First-principles data

When gaseous [B(OH)3]2 is calculated with PBE0-D3(BJ), the shortest B-O bond in the coordination sphere of the central atom is 1.349 angstrom, the longest center-to-ligand B-O distance is 1.384 angstrom, the intrinsic atomic orbital charge on the central B is 0.73 e, the net atomic charge of the central boron atom by Bader partitioning is 2.39 e and the M–M distance, where M is the central atom is 4.112 angstrom.